Br substituting for O (site 3 of 3) in Sr2SnO4 (space group P42/ncm) (1 in 16) was studied in MACE-MPA-0 (machine-learned potential), where its substitution energy equals 2.95 eV.

Within r2SCAN+rVV10, a two-dimensional (2D) nanosheet of MoO$_{11}$Ta$_{2}$W (space group R3m) (2L) is found to have a mean electron effective mass of 0.61 m_e.